Calculated properties

| compound | symmetry | theory | result |
|---|---|---|---|
| Y4Pd15In | P4/mmm | r²SCAN | Y 4d PDOS per atom integrated over occupied states 2.0; band center ε_4d − E$_F$ of occupied Y states -2.74 eV; Pd 4d PDOS per atom integrated over occupied states 9.4; band center ε_4d − E$_F$ of occupied Pd states -2.51 eV; In 5s PDOS per atom integrated over occupied states 1.2; band center ε_5s − E$_F$ of occupied In states -5.53 eV |
| TiAuZn$_4$ | P6/mmm, #191 | r²SCAN | Ti 3d PDOS per atom integrated over occupied states 3.4; band center ε_3d − E$_F$ of occupied Ti states -1.65 eV; Au 5d PDOS per atom integrated over occupied states 9.7; band center ε_5d − E$_F$ of occupied Au states -5.20 eV; Zn 3d PDOS per atom integrated over occupied states 10; band center ε_3d − E$_F$ of occupied Zn states -7.81 eV |
| Eu$_5$O$_4$(SeO$_3$)$_2$Cl$_3$ | C2/m, #12 | r²SCAN | Cl 3p PDOS per atom integrated over occupied states 5.5; VBM-referenced center of mass of the occupied Cl 3p partial DOS -1.83 eV; O 2p PDOS per atom integrated over occupied states 4.8; VBM-referenced center of mass of the occupied O 2p partial DOS -2.85 eV |
| NaLaCoWO$_6$ | P2$_1$, #4 | r2SCAN+U | La 5d PDOS per atom integrated over occupied states 1.1; VBM-referenced center of mass of the occupied La 5d partial DOS -3.32 eV; La 4f PDOS per atom integrated over occupied states 0.2; VBM-referenced center of mass of the occupied La 4f partial DOS -2.27 eV; Co 3d PDOS per atom integrated over occupied states 7.1; VBM-referenced center of mass of the occupied Co 3d partial DOS -2.51 eV |
| RbSrScCl$_6$ | P$\bar{3}$1c, #163 | r2SCAN+rVV10 | Rb 4p PDOS per atom integrated over occupied states 6.0; VBM-referenced center of mass of the occupied Rb 4p partial DOS -8.03 eV; Sc 3d PDOS per atom integrated over occupied states 1.5; Cl 3p PDOS per atom integrated over occupied states 5.6; VBM-referenced center of mass of the occupied Cl 3p partial DOS -0.96 eV |
| LaMn5Si3 | Cmcm | r²SCAN | Si 3p PDOS per atom integrated over occupied states 3.4; band center ε_3p − E$_F$ of occupied Si states -3.21 eV |
| quadruple perovskite TmCu₃Fe₄O₁₂ | Im3̄ | r2SCAN+U | Tm 5d PDOS per atom integrated over occupied states 1.1; VBM-referenced center of mass of the occupied Tm 5d partial DOS -3.27 eV; Cu 3d PDOS per atom integrated over occupied states 9.1; VBM-referenced center of mass of the occupied Cu 3d partial DOS -3.98 eV; Fe 3d PDOS per atom integrated over occupied states 5.6; VBM-referenced center of mass of the occupied Fe 3d partial DOS -5.52 eV |
| Pd$_8$Au$_2$Te | C2/m, #12 | r²SCAN | Pd 4d PDOS per atom integrated over occupied states 9.4; band center ε_4d − E$_F$ of occupied Pd states -2.39 eV; Au 5d PDOS per atom integrated over occupied states 9.7; band center ε_5d − E$_F$ of occupied Au states -3.99 eV; Te 5s PDOS per atom integrated over occupied states 1.7; band center ε_5s − E$_F$ of occupied Te states -12.70 eV |
| La$_2$MgRhO$_6$ | P$\bar{1}$, #2 | r²SCAN | O 2p PDOS per atom integrated over occupied states 4.9; band center ε_2p − E$_F$ of occupied O states -3.26 eV |
| C$_{11}$H$_{13}$N$_3$O$_9$Zn | P$\bar{1}$, #2 | r2SCAN+rVV10 | N 2p PDOS per atom integrated over occupied states 3.6; VBM-referenced center of mass of the occupied N 2p partial DOS -4.71 eV; H 1s PDOS per atom integrated over occupied states 0.5; VBM-referenced center of mass of the occupied H 1s partial DOS -6.47 eV; Zn 3d PDOS per atom integrated over occupied states 9.9; VBM-referenced center of mass of the occupied Zn 3d partial DOS -3.88 eV |
| NaSr$_2$InI$_6$ | R3, #146 | r2SCAN+rVV10 | In 5s PDOS per atom integrated over occupied states 2.0; VBM-referenced center of mass of the occupied In 5s partial DOS -2.50 eV; In 5p PDOS per atom integrated over occupied states 1.0; I 5p PDOS per atom integrated over occupied states 5.6; VBM-referenced center of mass of the occupied I 5p partial DOS -1.93 eV |
| La$_3$Y$_2$Ag$_3$ | Immm, #71 | r²SCAN | Ag 4d PDOS per atom integrated over occupied states 9.7; band center ε_4d − E$_F$ of occupied Ag states -5.08 eV |
| ScCrAsO$_6$ | P4$_2$nm, #102 | r2SCAN+U | Sc 3d PDOS per atom integrated over occupied states 1.1; VBM-referenced center of mass of the occupied Sc 3d partial DOS -3.48 eV; Cr 3d PDOS per atom integrated over occupied states 3.9; VBM-referenced center of mass of the occupied Cr 3d partial DOS -3.14 eV; As 4s PDOS per atom integrated over occupied states 0.6; VBM-referenced center of mass of the occupied As 4s partial DOS -9.91 eV |
| Sc$_3$TaNb$_2$C$_6$ | C2/m, #12 | r²SCAN | Sc 3d PDOS per atom integrated over occupied states 1.8; Ta 5d PDOS per atom integrated over occupied states 3.6; Nb 4d PDOS per atom integrated over occupied states 3.8; C 2p PDOS per atom integrated over occupied states 3.3; band center ε_2p − E$_F$ of occupied C states -2.82 eV |
| Ba$_2$SrSc$_2$O$_6$ | I4/mmm, #139 | r²SCAN | Ba 5p PDOS per atom integrated over occupied states 5.9; VBM-referenced center of mass of the occupied Ba 5p partial DOS -11.23 eV; Sc 3d PDOS per atom integrated over occupied states 1.3; VBM-referenced center of mass of the occupied Sc 3d partial DOS -2.23 eV; O 2p PDOS per atom integrated over occupied states 5.2; VBM-referenced center of mass of the occupied O 2p partial DOS -1.76 eV |
| Sc$_3$IrGe$_3$ | Cmcm, #63 | r²SCAN | Ge 4p PDOS per atom integrated over occupied states 3.1; band center ε_4p − E$_F$ of occupied Ge states -3.52 eV |
| ScRh$_4$In$_3$ | I4/mmm, #139 | r²SCAN | In 5p PDOS per atom integrated over occupied states 2.1; band center ε_5p − E$_F$ of occupied In states -3.98 eV |
| Th2Re2Si2C | C2/m | r²SCAN | Th 6d PDOS per atom integrated over occupied states 2.8; band center ε_6d − E$_F$ of occupied Th states -2.83 eV; Th 5f PDOS per atom integrated over occupied states 0.5; band center ε_5f − E$_F$ of occupied Th states -2.09 eV; Re 5d PDOS per atom integrated over occupied states 6.0; band center ε_5d − E$_F$ of occupied Re states -2.93 eV |
| FePt$_5$Sb | P4/mmm, #123 | r²SCAN | Sb 5p PDOS per atom integrated over occupied states 3.3; band center ε_5p − E$_F$ of occupied Sb states -4.83 eV |
| Ca3Ni3Al | Cmcm | r²SCAN | Ni 3d PDOS per atom integrated over occupied states 9.1; band center ε_3d − E$_F$ of occupied Ni states -1.68 eV; Al 3p PDOS per atom integrated over occupied states 2.8; band center ε_3p − E$_F$ of occupied Al states -2.53 eV |
| C$_4$H$_{10}$ClNO | P$\bar{1}$, #2 | r2SCAN+rVV10 | C 2p PDOS per atom integrated over occupied states 2.8; VBM-referenced center of mass of the occupied C 2p partial DOS -4.82 eV; H 1s PDOS per atom integrated over occupied states 0.7; VBM-referenced center of mass of the occupied H 1s partial DOS -5.40 eV; O 2p PDOS per atom integrated over occupied states 4.5; VBM-referenced center of mass of the occupied O 2p partial DOS -3.38 eV |
| Sr$_3$Sb$_2$O | Pbam, #55 | r2SCAN+rVV10 | Sb 5s PDOS per atom integrated over occupied states 1.7; VBM-referenced center of mass of the occupied Sb 5s partial DOS -9.05 eV; Sb 5p PDOS per atom integrated over occupied states 4.4; VBM-referenced center of mass of the occupied Sb 5p partial DOS -2.14 eV; O 2p PDOS per atom integrated over occupied states 5.4; VBM-referenced center of mass of the occupied O 2p partial DOS -2.81 eV |
| Sr2La4Sb3N2 | I4/mmm | r2SCAN+rVV10 | Sb 5p PDOS per atom integrated over occupied states 4.2; band center ε_5p − E$_F$ of occupied Sb states -2.17 eV; N 2p PDOS per atom integrated over occupied states 4.0; band center ε_2p − E$_F$ of occupied N states -2.51 eV |
| KBS4O14 | Cc | r²SCAN | K 3p PDOS per atom integrated over occupied states 6.0; VBM-referenced center of mass of the occupied K 3p partial DOS -9.84 eV; B 2p PDOS per atom integrated over occupied states 1.1; VBM-referenced center of mass of the occupied B 2p partial DOS -7.45 eV; S 3p PDOS per atom integrated over occupied states 1.4; VBM-referenced center of mass of the occupied S 3p partial DOS -6.41 eV |
| La$_5$Ir$_2$Sn$_2$ | Cmce, #64 | r²SCAN | La 5d PDOS per atom integrated over occupied states 2.1; band center ε_5d − E$_F$ of occupied La states -2.06 eV; La 4f PDOS per atom integrated over occupied states 0.2; band center ε_4f − E$_F$ of occupied La states -1.68 eV; Ir 5d PDOS per atom integrated over occupied states 8.0; band center ε_5d − E$_F$ of occupied Ir states -2.49 eV |
| Ba2Mn5Ge4 | C2/m | r²SCAN | Ge 4p PDOS per atom integrated over occupied states 3.8; band center ε_4p − E$_F$ of occupied Ge states -2.30 eV |
| Ba$_2$IrAuGe | P4/nmm, #129 | r²SCAN | Ba 5p PDOS per atom integrated over occupied states 6.0; band center ε_5p − E$_F$ of occupied Ba states -14.18 eV; Ir 5d PDOS per atom integrated over occupied states 8.2; band center ε_5d − E$_F$ of occupied Ir states -3.13 eV; Au 5d PDOS per atom integrated over occupied states 9.8; band center ε_5d − E$_F$ of occupied Au states -4.95 eV |
| Mg2RhSi | P63/mmc | r²SCAN | Rh 4d PDOS per atom integrated over occupied states 8.7; band center ε_4d − E$_F$ of occupied Rh states -2.94 eV; Si 3p PDOS per atom integrated over occupied states 3.5; band center ε_3p − E$_F$ of occupied Si states -3.34 eV |
| Ag$_6$Zn$_6$Sn | Immm, #71 | r²SCAN | Sn 5p PDOS per atom integrated over occupied states 3.3; band center ε_5p − E$_F$ of occupied Sn states -3.07 eV |
| SrSi$_6$N$_8$ | Imm2, #44 | r²SCAN | Si 3p PDOS per atom integrated over occupied states 1.3; VBM-referenced center of mass of the occupied Si 3p partial DOS -4.82 eV; N 2p PDOS per atom integrated over occupied states 4.6; VBM-referenced center of mass of the occupied N 2p partial DOS -3.67 eV |
| Cs$_3$AgMg$_2$Cl$_8$ | P$\bar{3}$m1, #164 | r2SCAN+rVV10 | Cs 5p PDOS per atom integrated over occupied states 6.0; VBM-referenced center of mass of the occupied Cs 5p partial DOS -6.60 eV; Ag 4d PDOS per atom integrated over occupied states 9.9; VBM-referenced center of mass of the occupied Ag 4d partial DOS -1.30 eV; Cl 3p PDOS per atom integrated over occupied states 5.8; VBM-referenced center of mass of the occupied Cl 3p partial DOS -1.79 eV |
| Mg$_2$Ag$_3$Al | Cmmm, #65 | r²SCAN | Ag 4d PDOS per atom integrated over occupied states 9.8; band center ε_4d − E$_F$ of occupied Ag states -5.73 eV; Al 3p PDOS per atom integrated over occupied states 3.0; band center ε_3p − E$_F$ of occupied Al states -3.55 eV |